crystal	space group	functional	remark	result
CsKSe	#62	HSE06	-	calculated least direct gap 2.99 eV; density 3.54 g/cm³; energy above competing phases -9 meV/atom
NaErSe2	#166	HSE06	4f levels left out	calculated least direct gap 3.74 eV
KLuHf2O6	#12	r2SCAN+rVV10	-	calculated least direct gap 4.87 eV
LiHgCl3	#119	r2SCAN+rVV10	-	calculated least direct gap 3.15 eV
Mg2CoMnO4	Cmmm	r2SCAN+U	-	calculated least direct gap 2.69 eV
CaZrTeO6	#150	HSE06	-	calculated least direct gap 5.16 eV
ZnAlSbTe	Pmm2	HSE06	-	calculated least direct gap 2.02 eV
Mg2GaTaO6	R3	HSE06	-	calculated least direct gap 5.97 eV; density 6.32 g/cm³; energy above competing phases 43 meV/atom